Simulation summary

With r²SCAN+U+rVV10, we obtain for Li5MnCl7 in P2/m a formation energy per atom of -1.92 eV per atom. With r²SCAN+U, we obtain for CoMgO2 in P4/mmm a formation energy per atom of -2.15 eV per atom. Calculations on AlPd2Si in P21 with r2SCAN yield a formation energy per atom of -0.66 eV per atom. With r²SCAN+rVV10, we obtain for Cs2PdPb4 in I4/mcm a formation energy per atom of -0.34 eV per atom.